DFT results

r2SCAN on HSE06 geometries predicts that Sr on Zr's site next to a vacancy of O in monoclinic ZrO2 [P21/c] (charge -1, spin 1/2, on the O site with 3 Zr at a mean 2.09 Å, about C1 symmetry, nucleus: Sr with 6 O at 2.29 to 2.53 Å, part of the defect, 3.78 Å from the atom with the most spin) has a quadrupole coupling eQVzz/h of ⁸⁷Sr of 98.7 MHz and a net spin on the atom (in its Voronoi cell) of 0.146 electrons.